Computed values

With rev-vdW-DF2, we obtain for orthorhombic Fe8SbAs2P (Imm2, no. 44) (remark: doubtful: it includes the strain energy of another functional's geometry) an excess enthalpy over a mechanical mixture of Imma Fe4SbAs and Imma Fe4AsP of 35.90 meV per atom.